Li₂HgSiSe₄ (I-4, #82) | r2SCAN50 | volume per atom: 23.7 Å³/atom
Ba₂Au₃ (R-3m, #166) | r²SCAN | product of resistivity and electron mean free path along the c direction: 25.00 10⁻¹⁶ Ω m²